We ran r2SCAN on MgNi2Al in P4/mmm (remark: without LO-TO splitting) and found that its ω<sub>max</sub>(Γ) is 365 cm-1.

When intermetallic Pt<sub>2</sub>CdZn in Pmmm, no. 47 is calculated with PBEsol (remark: without LO-TO splitting), the ω<sub>max</sub>(Γ) is 189 cm-1.

When Mo2NiRh in Cmmm is calculated with r2SCAN, the D<sub>calc</sub> is 10.65 g/cm3, the average nearest-neighbor distance is 2.654 Å, the a is 5.308 Å, the b is 7.743 Å, the c lattice constant is 2.682 Å and the average nearest-neighbor distance at the 12-coordinate Ni site is 2.691 Å.

When Ga<sub>2</sub>AlN<sub>2</sub>As in P3m1, no. 156 is calculated with HSE06, the D(E) averaged from about 0.2 eV below to about 0.2 eV above E<sub>F</sub> is 0.091 states/eV per atom.